{"compound": "MgGe(BO3)2", "space_group": "R-3", "method": "r2SCAN+U", "shear modulus [GPa]": 107, "Young's modulus (Y) [GPa]": 265}
{"compound": "Sc2GeTe4", "space_group": "C2/m", "method": "r2SCAN meta-GGA", "shear modulus [GPa]": 24, "Young's modulus (Y) [GPa]": 60}
{"compound": "Cu2HfSn", "space_group": "Fm-3m", "method": "r2SCAN meta-GGA", "shear modulus [GPa]": 32, "Young's modulus (Y) [GPa]": 90}
{"compound": "HgAs2", "space_group": "C2/m", "method": "r2SCAN+D4", "shear modulus [GPa]": 18, "Young's modulus (Y) [GPa]": 47}
{"compound": "V5Mn4Os", "space_group": "P4/mmm", "method": "DFT (PBEsol)", "shear modulus [GPa]": 128, "Young's modulus (Y) [GPa]": 334}
{"compound": "Cu15Mg8CoO32", "space_group": "C2/m", "method": "r2SCAN+U", "shear modulus [GPa]": 29, "Young's modulus (Y) [GPa]": 79}
{"compound": "TeSO4", "space_group": "Cc", "method": "r2SCAN+rVV10", "shear modulus [GPa]": 22, "Young's modulus (Y) [GPa]": 54}
{"compound": "CuHg2InS4", "space_group": "I-42m", "method": "r2SCAN meta-GGA", "shear modulus [GPa]": 20, "Young's modulus (Y) [GPa]": 53}
{"compound": "LaHf4N6", "space_group": "C2/m", "method": "r2SCAN meta-GGA", "shear modulus [GPa]": 82, "Young's modulus (Y) [GPa]": 215}
{"compound": "Nb12Al3C8", "space_group": "P63/mcm", "method": "r2SCAN meta-GGA", "shear modulus [GPa]": 143, "Young's modulus (Y) [GPa]": 351}
{"compound": "Li3La3In8", "space_group": "Immm", "method": "r2SCAN+rVV10", "shear modulus [GPa]": 35, "Young's modulus (Y) [GPa]": 85}
{"compound": "MgCN2", "space_group": "R-3m", "method": "r2SCAN meta-GGA", "shear modulus [GPa]": 31, "Young's modulus (Y) [GPa]": 85}
{"compound": "Y7GaCr8Te8O48", "space_group": "P-1", "method": "r2SCAN+U", "shear modulus [GPa]": 78, "Young's modulus (Y) [GPa]": 203}
{"compound": "pentanickel tetraphosphide", "space_group": "P63mc", "method": "r2SCAN meta-GGA", "shear modulus [GPa]": 86, "Young's modulus (Y) [GPa]": 224}
{"compound": "KCu7S4", "space_group": "P1", "method": "r2SCAN meta-GGA", "shear modulus [GPa]": 21, "Young's modulus (Y) [GPa]": 57}
{"compound": "Ca2TaMoO6", "space_group": "P21/c", "method": "r2SCAN+U+rVV10", "shear modulus [GPa]": 90, "Young's modulus (Y) [GPa]": 230}